DFT results

Calculations on Cu5ZnAl2 [I41/amd, tetragonal] with DFT-r2SCAN yield a mean Bader charge (Cu) of -0.64 e, a mean Bader charge (Zn) of 0.09 e and a mean Bader charge (Al) of 1.56 e.
With r2SCAN+rVV10, we obtain for C10H21ClN2O [P21, monoclinic] a mean Bader charge (C) of 0.24 e, a mean Bader charge (H) of 0.10 e, a mean Bader charge (O) of -1.23 e, a mean Bader charge (N) of -1.20 e and a mean Bader charge (Cl) of -0.78 e.
Calculations on ZrNiAl [Pnma] with DFT-r2SCAN yield a mean Bader charge (Zr) of 1.47 e, a mean Bader charge (Ni) of -2.63 e and a mean Bader charge (Al) of 1.16 e.
With DFT-r2SCAN, we obtain for CaPtAl [Pnma, orthorhombic] a mean Bader charge (Ca) of 1.37 e, a mean Bader charge (Pt) of -2.87 e and a mean Bader charge (Al) of 1.50 e.
With DFT-r2SCAN, we obtain for Ag8Zn3In2 [P2/m, monoclinic] a mean Bader charge (Ag) of -0.15 e, a mean Bader charge (Zn) of 0.24 e and a mean Bader charge (In) of 0.25 e.
With r2SCAN+rVV10, we obtain for Ba3GaAs [C2/m] a mean Bader charge (Ba) of 1.02 e, a mean Bader charge (Ga) of -1.20 e and a mean Bader charge (As) of -1.84 e.
With DFT-r2SCAN, we obtain for Zr9Re4B [P63/mmc, hexagonal] a mean Bader charge (Zr) of 0.99 e, a mean Bader charge (Re) of -1.65 e and a mean Bader charge (B) of -2.29 e.
Calculations on Zr4RhCu [I422, tetragonal] with DFT-r2SCAN yield a mean Bader charge (Zr) of 0.78 e, a mean Bader charge (Rh) of -1.87 e and a mean Bader charge (Cu) of -1.27 e.